According to r2SCAN ΔSCF, an added Al atom (bonded to 4 O at 1.74 to 1.81 Å; 2.9 Å into the amorphous HfO2 from the electrode's outer plane) at Al on Hf's site (2.9 Å into the amorphous HfO2 from the electrode's outer plane) in a stack of non-crystalline HfO2 confined between the (001) faces of two Ti3AlC electrodes (remark: atoms' shifts narrowly missed their lab check; one small model of the interface; includes a wider rearrangement of the stack; the stack's own moments are left out) has a core-level Al 2p binding energy (from the Fermi level, calibrated to one measured line) of 75.62 eV.

At the PBEsol ΔSCF on r2SCAN geometries level, an Al atom (bonded to 5 O at 1.79 to 2.01 Å and 1 Cl at 2.49 Å; bonded to the added Cl; 3.5 Å into the amorphous Al2O3 from the electrode's outer plane) at interstitial Cl (2.2 Å into the amorphous Al2O3 from the electrode's outer plane) in a stack of a-Al2O3 between two Mo(110) contacts (6.2 extra O/nm²) (remark: atoms' shifts narrowly missed their lab check; one small model of the interface; the stack has a lower, rebuilt form; includes a wider rearrangement of the stack; the oxide's binding energies are probably too high) shows a core-level Al 2p binding energy (from the Fermi level, calibrated to one measured line) of 75.31 eV.

At the LAK ΔSCF on r2SCAN geometries level, an Al atom (bonded to 4 O at 1.78 to 1.90 Å and 1 N at 1.95 Å; 2.4 Å into the amorphous Al2O3 from the electrode's outer plane) in a stack of amorphous Al2O3 between TaN(001) electrodes (remark: atoms' shifts narrowly missed their lab check; one small model of the interface; the stack has a lower, rebuilt form; the oxide's binding energies are probably too high) shows a core-level Al 2p binding energy (from the Fermi level, calibrated to one measured line) of 76.03 eV.